Computed values

According to LDA, the (112̄0) surface plane of AlGaIrCa in R3m (thickness t = 12.8 Å) has a density of states within about 0.2 eV of the Fermi energy of 0.469 states/eV per atom.
At the HSE06 level, the (110) surface plane of RuTa₂ in P4/mmm (thickness t = 9.0 Å) shows a work function Φ of 4.53 eV.